When BaYPt2Ga2 in P-3m1 is calculated with DFT (r2SCAN), the hyperbolic spectral bandwidth Δ(ħω) is 0.18 eV and the mean interband ε″ (800–2500 nm) is 28.
When Zr2TaC3 in I4/mmm is calculated with DFT (r2SCAN), the reflectance at 450 nm is 39 %, the reflectance at 550 nm is 38 %, the reflectance at 633 nm is 32 % and the reflectance at 650 nm is 32 %.